amorphous SiO2 surface model (OH coverage = 4.1 nm⁻²), band of the twist of CH2 bonded to C and N (mixed with the wag of CH2 bonded to C and N; one mode per cell) at the reacting site after the step (O)2Hf(NEtMe)2* + H2O → (O)2Hf(NEtMe)(OH)* + HNEtMe (earlier: Hf(NEtMe)4 binds at O-H and loses NEtMe as HNEtMe, then the grafted group loses NEtMe as HNEtMe to another O-H), 1.5 nm² cell by PBEsol (remark: not checked against measurements; one small patch, and a learned potential made the glass; the product may have lower forms) → IR band intensity per simulation cell (electric field along the surface normal) 2.5 km/mol